C2SiV4 (Cmcm, no. 63), carbon interstitial by r2SCAN → binding energy of one added C atom -2.15 eV, volume that one added C atom takes up 7.0 Å³, change of the cell's net moment with one C atom added 0.00 μB
Ti2C (Fd-3m), interstitial C by r2SCAN → binding energy of one added C atom 2.07 eV, volume that one added C atom takes up 1.2 Å³, change of the cell's net moment with one C atom added 0.00 μB
Fe6LaMo6O36Sr11 (P1, no. 1), carbon in an interstitial position by r2SCAN+U → binding energy of one added C atom -2.87 eV, volume that one added C atom takes up 24.1 Å³, change of the cell's net moment with one C atom added -2 μB
Pt3Sb4Sn2 (Pm, no. 6), carbon in an interstitial position by r2SCAN → binding energy of one added C atom -3.97 eV, volume that one added C atom takes up 7.0 Å³, change of the cell's net moment with one C atom added 0.00 μB
alpha-NbO2, carbon in an interstitial position by r2SCAN (remark: with one O atom pushed out of its site) → binding energy of one added C atom -3.98 eV, volume that one added C atom takes up 5.6 Å³
NiPdSi2 (P21/m, no. 11), carbon in an interstitial position by r2SCAN → binding energy of one added C atom -2.26 eV, volume that one added C atom takes up 8.0 Å³, change of the cell's net moment with one C atom added 0.00 μB
Pt5Te4 (P21/c), interstitial C by r2SCAN → binding energy of one added C atom -3.27 eV, volume that one added C atom takes up 14.5 Å³, change of the cell's net moment with one C atom added 0.00 μB
BiGe5La8 (I-4, no. 82), carbon in an interstitial position by r2SCAN → binding energy of one added C atom -0.75 eV, volume that one added C atom takes up 18.9 Å³, change of the cell's net moment with one C atom added 0.92 μB
Gd2O6W (P212121, no. 19), carbon in an interstitial position by r2SCAN → binding energy of one added C atom -4.01 eV, volume that one added C atom takes up 12.5 Å³, change of the cell's net moment with one C atom added 0.00 μB
GeNb5 (Cmmm, no. 65), carbon in an interstitial position by r2SCAN → binding energy of one added C atom 0.56 eV, volume that one added C atom takes up 8.7 Å³, change of the cell's net moment with one C atom added 0.00 μB
Si3Y4 (I-43d, no. 220), carbon in an interstitial position by r2SCAN → binding energy of one added C atom -1.00 eV, volume that one added C atom takes up 1.6 Å³, change of the cell's net moment with one C atom added 0.00 μB
Ni2Pd (I4/mmm, no. 139), carbon in an interstitial position by r2SCAN → binding energy of one added C atom -0.88 eV, volume that one added C atom takes up 6.8 Å³, change of the cell's net moment with one C atom added -2.39 μB
BiIn3Te4 (I4/mmm), interstitial C by r2SCAN+rVV10 → binding energy of one added C atom -3.10 eV, volume that one added C atom takes up 8.0 Å³, change of the cell's net moment with one C atom added 0.00 μB
Nb2RuB2 (P4/mnc), interstitial C by r2SCAN → binding energy of one added C atom -0.85 eV, volume that one added C atom takes up 6.7 Å³, change of the cell's net moment with one C atom added 0.00 μB
MnNi4 (I4/m, no. 87), carbon in an interstitial position by r2SCAN → binding energy of one added C atom -1.02 eV, volume that one added C atom takes up 7.1 Å³, change of the cell's net moment with one C atom added -2 μB